With DFT-PBEsol, we obtain for monoclinic MgGaTe$_2$I (P2/m) an E$_{form}$ of -0.37 eV/atom.

Calculations on TiV2RuO6 (R3) with DFT-PBEsol yield an E$_{form}$ of -2.18 eV/atom.

With DFT-PBEsol, we obtain for hexagonal MgIn$_2$SiO$_6$ (P-6m2) (remark: doubtful: it includes the strain energy of another functional's geometry) an E$_{form}$ of -2.02 eV/atom.

With DFT-PBEsol, we obtain for orthorhombic TiSiO$_4$ (titanium orthosilicate) (Cmcm) an E$_{form}$ of -2.89 eV/atom.

With DFT-PBEsol, we obtain for hexagonal BeHfSi (beryllium hafnium silicide) (P6$_3$/mmc) an E$_{form}$ of -0.70 eV/atom.

With DFT-r2SCAN, we obtain for orthorhombic TiTa$_2$Si$_6$ (titanium tantalum silicide) (C222) (remark: doubtful: it includes the strain energy of another functional's geometry) an E$_{form}$ of -0.49 eV/atom.

Calculations on monoclinic Ga$_3$InO$_6$ (gallium indium oxide) (Cm) with SevenNet-0 (machine-learned potential) yield an E$_{form}$ of -1.73 eV/atom.

With PET-OMat-S (machine-learned potential), we obtain for monoclinic IrPt$_3$Si$_4$ (iridium platinum silicide) (Pm) an E$_{form}$ of -0.70 eV/atom.